Computed values

At the DFT-PBEsol level, Pd<sub>2</sub>NiCo<sub>3</sub>Fe<sub>2</sub> (space group P-1) (remark: doubtful: the cells may differ in a second way, such as a distortion that only some of them made, so their differences needn't come from the stated change) shows an energy relative to the composition-weighted average of Fe<sub>2</sub>Co<sub>3</sub>Ni<sub>3</sub> and Fe<sub>2</sub>Co<sub>3</sub>Pd<sub>3</sub> in their C2/m forms of 19.99 meV/atom.